Task: estimate the ωB97M-V//ωB97X-D3(BJ) result for the dipolar dissociation (DD) channel e + MnOBr2 → Br⁻ + [MnOBr]⁺ + e (gas phase, rearranged cation) (remark: not checked against measurements).
Answer: 0 K thermochemical threshold energy 8.28 eV

Q: What does DD-r²SCAN give for a substitutional antimony dopant (Sb_C) in diamond (carbon) (total magnetic moment 0 μB for q = +1 and 1 μB for q = 0)?
A: The charge-state transition level (+/0) referenced to the VBM is 5.29 eV and the charge-state transition level (+/0) under the CBM is 0.29 eV.

Task: estimate the harmonic transition-state theory on optB88-vdW//rev-vdW-DF2 result for CH3F(ads) → CH3(ads) + F(ads) on Si-terminated IrSi(011) (axes b < a < c) (remark: the same calculation in rev-vdW-DF2 missed its lab check on barriers; a structure isn't fully relaxed).
Answer: log₁₀ of the forward rate constant kf (s⁻¹) at 200 °C 8.9, log₁₀ of the forward rate constant kf (s⁻¹) at 300 °C 9.6, log₁₀ of the forward rate constant kf (s⁻¹) at 400 °C 10.0, lg(k_rev/s⁻¹) at 300 °C, site-normalised, unit coverages -13.0 and base-10 logarithm of the reactive sticking coefficient at 300 °C -2.3

Q: What does r²SCAN+rVV10 give for the etch step *MoO2 + *Cl → MoO2Cl(g) (the Mo is an adatom, and takes Cl from the terrace) on Mo(110) with 0.9 Cl per nm² on its terrace (1.12 nm² cell) (remark: not checked against measurements)?
A: The energy change of the surface reaction up to the adsorbed products, without desorption is 0.76 eV and the ΔE_reaction (product adsorbed, most stable form found) is 0.53 eV.

Q: What does rev-vdW-DF2 give for SiO adsorbed on Ru(0001) already carrying 15.7 Si adatoms per square nanometre (surface cell area 1.02 nm²) (remark: the layer is metastable)?
A: The closest O(ads)–Si(surf) contact is 1.66 Å, the minimum Si(ads)-Si(surf) bond distance is 2.51 Å and the intramolecular O–Si bond length of the adsorbed species is 1.73 Å.

Task: estimate the r²SCAN+rVV10 result for the reaction Si-N + CH3OH → Si-OCH3 + H-N of one molecule with one Si-N bond in amorphous Si44N62H26 (a model of SiN:H at 20 at.% H concentration) (at one 1.79 Å bond picked for a low transition state and for a low product, with the attacked Si bonded to 1 H and 3 N, and the leaving N to 1 H and 2 Si at angles of 109° and 136° to the bond, with the molecule beside it, before it reacts) (remark: the glass is a bond-switching model).
Answer: internuclear distance r between the attacked silicon and the leaving nitrogen 1.91 Å, distance between the attacked Si and the O of the molecule 1.86 Å, interatomic distance between the reacting molecule's O and the migrating H 1.01 Å and r(leaving N···transferred H) 1.77 Å

Q: What does ωB97M-V//PBE0-D3(BJ) give for the gas-phase reaction WOCl4(AsH3) → WOCl4 + AsH3 (remark: this method missed its lab check)?
A: The bond dissociation energy at 298 K (as an enthalpy) is 31.1 kJ mol⁻¹, the Gibbs free energy of reaction at 298 K and 1 bar is -13 kJ mol⁻¹, the Gibbs free energy of reaction at 500 K and 1 bar is -44 kJ mol⁻¹ and the Gibbs free energy of reaction at 700 K and 1 bar is -75 kJ mol⁻¹.

Task: estimate the PBEsol (partly with r²SCAN force constants) + T-matrix and Boltzmann transport result for a substitutional manganese impurity at the germanium site (Mn_Ge) in zinc-blende GeSi (1×10²⁰ neutral defects per cm³, each with 3 unpaired electrons, host modeled as ordered) (remark: the same calculation in r2SCAN missed its lab check; leaves out scattering by the defect's spin or reorientation; rough, as its electronic state depends on the k-points; the real, disordered material conducts heat much less well).
Answer: lattice thermal conductivity κL at 300 K in the mass-only approximation for defect scattering 101 W m-1 K-1 and κ_lat at 300 K with the defect modeled as a pure force-constant perturbation 24.9 W m-1 K-1

Q: What does r2SCAN meta-GGA give for an O atom (bonded to 2 In and 1 Ga; 3.41 Å from the defect) at an O vacancy holding two H (charge 0; as two H on metals; the missing O was bonded to 1 Ga and 2 Zn; nearest metals Ga at 1.8 Å, Zn at 2.0 Å, Zn at 2.8 Å, In at 2.9 Å and Ga at 3.7 Å) in amorphous InGaZnO4 of low density (4.75 g/cm³) (remark: such values missed their lab check; a learned potential made the glass; the sign means little, as η is near 1)?
A: The C_Q(¹⁷O) is 4.09 MHz and the EFG asymmetry parameter η is 0.98.

Task: estimate the optB88-vdW//rev-vdW-DF2 result for EtCp adsorbed on Ir(111) (remark: the same calculation in rev-vdW-DF2 missed its lab check).
Answer: formation energy ΔEf with respect to gaseous CH4 and H2 4.76 eV

Task: estimate the DD-r²SCAN result for a substitutional fluorine impurity at the oxygen site (F_O) in θ-alumina (global-minimum configuration found for each charge state) (remark: not checked against measurements).
Answer: lowest eigenvalue of the elastic dipole tensor in charge state +1, with the Fermi level at the VBM (positive for lattice expansion) 0.0 eV, middle eigenvalue of the elastic dipole tensor, charge state +1, EF at the valence band maximum (positive for lattice expansion) 2.6 eV and highest principal component of the elastic dipole tensor, P_max (charge state +1, Fermi level at the valence band maximum, positive for expansion of the host) 3.3 eV

Q: What does PBE0-D3(BJ) give for gaseous CF2CCHCCF?
A: The μ is 1.62 D, the HOMO eigenvalue is -7.76 eV, the calculated HOMO/LUMO gap, ΔE(H-L) is 6.05 eV, the zero-point energy is 116.8 kJ mol⁻¹ and the Sm° (T = 298 K) is 362 J/(mol K).